DFT results

Crystal & Symmetry & System & Method & Remark & Result \\
\hline
NiCuAl3 & P3m1 & pair: Cu Ni & PET-OMATPES scaled to r2SCAN, in a cluster expansion on structures that the potential relaxed and DFT didn't & - & order–disorder transition temperature from an MLIP-based cluster expansion scaled to DFT 210 K; complete disordering temperature (MLIP-based cluster expansion, scaled to DFT) 220 K; fractional antisite occupancy at 1000 K from a cluster expansion fitted to a machine-learning interatomic potential and scaled to DFT 50 %; ordering energy from an MLIP-based cluster expansion, scaled to DFT 6 meV per atom \\
Cu2Si2Y & I4/mmm, tetragonal & pair: Cu Si & PET-MAD scaled to r2SCAN, in a cluster expansion on structures that the potential relaxed and DFT didn't & - & order–disorder transition temperature from an MLIP-based cluster expansion scaled to DFT 3870 K; fractional antisite occupancy at 1000 K from a cluster expansion fitted to a machine-learning interatomic potential and scaled to DFT 0.0 %; ordering energy from an MLIP-based cluster expansion, scaled to DFT 251 meV per atom \\
HfSSi & P4/nmm, tetragonal & pair: S Si & PET-MAD scaled to r2SCAN, in a cluster expansion on structures that the potential relaxed and DFT didn't & or higher & order–disorder transition temperature from an MLIP-based cluster expansion scaled to DFT 4000 K; complete disordering temperature (MLIP-based cluster expansion, scaled to DFT) 4000 K \\
MgCuGe & P4/nmm & pair: Cu Ge & PET-MAD scaled to r2SCAN+rVV10, in a cluster expansion on structures that the potential relaxed and DFT didn't & or higher & order–disorder transition temperature from an MLIP-based cluster expansion scaled to DFT 4000 K; complete disordering temperature (MLIP-based cluster expansion, scaled to DFT) 4000 K \\
ThBeSi & P-6m2 & pair: Be Si & PET-MAD scaled to r2SCAN+rVV10, in a cluster expansion on structures that the potential relaxed and DFT didn't & - & order–disorder transition temperature from an MLIP-based cluster expansion scaled to DFT 2303 K; complete disordering temperature (MLIP-based cluster expansion, scaled to DFT) 2535 K; fractional antisite occupancy at 1000 K from a cluster expansion fitted to a machine-learning interatomic potential and scaled to DFT 0.0 %; ordering energy from an MLIP-based cluster expansion, scaled to DFT 140 meV per atom \\